DFT results

Compound  Space group  Case  Functional  Remark  log10 of the equilibrium concentration of dissolved H in atoms per host atom at 100 °C  log10 of the equilibrium concentration of dissolved H in atoms per host atom at 400 °C  log10 of the equilibrium concentration of dissolved H in atoms per host atom at 800 °C
molybdenum monocarbide  P-6m2, hexagonal  hydrogen interstitial, in equilibrium with H2 at 1 bar, compound phases excluded  RPBE on rescaled r2SCAN geometries  not checked against measurements  -15.1  -10.0  -7.7